DFT results

compound, system, functional, remark, result
"AlCl3 adsorbate on chlorinated P2_1/c HfO2(-111), 2.3 terminal and 6.9 bridging Cl nm⁻²", "coverage 0.76 per nm², intact", RPBE-D3//r2SCAN+rVV10, "not checked against measurements; counts from the monomer, though the vapour can be largely dimers", "adsorption energy, negative when adsorption is favourable -0.85 eV"
SiCl4 on an otherwise clean Al(111) surface, "coverage 0.91 per nm², intact", r2SCAN+rVV10, "this method missed its lab check; at best metastable, as a reacted form is lower in r2SCAN+rVV10", "adsorption energy, negative when adsorption is favourable -0.36 eV"
RhCl(CO)2 adsorbed on Rh(111) precovered with 11.9 H per nm², 1.01 nm² cell, RPBE//rev-vdW-DF2, the same calculation in rev-vdW-DF2 missed its lab check on clean surfaces, "surface binding energy of the adsorbate, Eb (negative if bound) -1.21 eV; weakening of adsorption relative to the clean surface (positive if weaker) 0.71 eV"
Si2H6 adsorbed on Si-terminated NbSi2(10-12), -, rev-vdW-DF2, "this method missed its lab check; some starts fell apart, so it may be short-lived", "surface binding energy of the adsorbate, Eb (negative if bound) -0.98 eV; E_form using SiH4 gas and H2 gas as references -0.87 eV"
"Hf(NEtMe)4 adsorbed on Si(110), with one H on each top Si atom", "coverage 0.60 per nm², intact", HSE06-D3//r2SCAN+rVV10, not checked against measurements, "adsorption energy, negative when adsorption is favourable -0.83 eV"
"AlMe2Cl adsorbed on diamond(100)-(2×1), with one H on each dimer atom", "coverage 0.99 per nm², intact", RPA@PBEsol//r2SCAN+rVV10, "not checked against measurements; counts from the monomer, though the vapour can be largely dimers", "adsorption energy, negative when adsorption is favourable -0.30 eV"
AlH3(N(CH3)3) adsorbed on Al-terminated θ-CuAl2(001), -, optB88-vdW//rev-vdW-DF2, the same calculation in rev-vdW-DF2 missed its lab check, "surface binding energy of the adsorbate, Eb (negative if bound) -1.72 eV; formation energy (reference phases: Al(s), CH4(g), NH3(g), H2(g)) 0.66 eV"
Co(iPr-dad)2 adsorbed on Si-terminated CoSi2(111), "iPr-dad: 1,4-diisopropyl-1,4-diazabutadiene", optB88-vdW//rev-vdW-DF2, the same calculation in rev-vdW-DF2 missed its lab check, "surface binding energy of the adsorbate, Eb (negative if bound) -1.70 eV; formation energy (reference phases: Co(s), CH4(g), NH3(g), H2(g)) 13.92 eV"
cyclo[CH2CH2CH2CH2CH2] adsorbed on Si-terminated NiSi2(111), -, RPBE//rev-vdW-DF2, the same calculation in rev-vdW-DF2 missed its lab check, "surface binding energy of the adsorbate, Eb (negative if bound) 0.21 eV; E_form using CH4 gas and H2 gas as references 4.32 eV"
WF6 adsorbed on α-cristobalite SiO2(101) with 4.9 single silanols per nm², "coverage 0.61 per nm², intact", RPA@PBEsol//r2SCAN+rVV10, not checked against measurements, "adsorption energy, negative when adsorption is favourable -0.26 eV"
"(N,N'-diisopropylacetamidinato)copper dimer adsorbed on bare Cu(111)", "coverage 0.67 per nm², intact", r2SCAN+rVV10, this method missed its lab check, "adsorption energy, negative when adsorption is favourable -2.84 eV"
HfCl4 adsorbed on the hydroxylated monoclinic ZrO2 (-111) surface (4.5 bridging OH/nm²), "coverage 0.75 per nm², intact", r2SCAN+rVV10, not checked against measurements; a bond of the surface opens, "adsorption energy, negative when adsorption is favourable -3.46 eV"
HfI4 adsorbed on the clean α-Al2O3(0001) surface, "coverage 0.73 per nm², intact", ωB97M-V//r2SCAN+rVV10, "not checked against measurements; at best metastable, as a reacted form is lower in r2SCAN+rVV10", "adsorption energy, negative when adsorption is favourable -4.36 eV"
"PhSH adsorbed on hydroxylated anatase TiO2(001), with 4.7 terminal OH per nm²", "coverage 0.78 per nm², intact", RPBE-D3//r2SCAN+rVV10, not checked against measurements; the real surface's reconstruction is left out, "adsorption energy, negative when adsorption is favourable -0.83 eV"
TiBr4 on an otherwise clean W(110) surface, "coverage 0.88 per nm², intact", r2SCAN+rVV10, "this method missed its lab check; partly dissociated, with a bond stretched by over 18%; at best metastable, as a reacted form is lower in r2SCAN+rVV10", "adsorption energy, negative when adsorption is favourable -4.37 eV"
Hdmpd adsorbed on Ru(10-15), "Hdmpd: 2,4-dimethyl-1,3-pentadiene", optB88-vdW//rev-vdW-DF2, the same calculation in rev-vdW-DF2 missed its lab check, "surface binding energy of the adsorbate, Eb (negative if bound) -3.18 eV; E_form using CH4 gas and H2 gas as references 3.17 eV"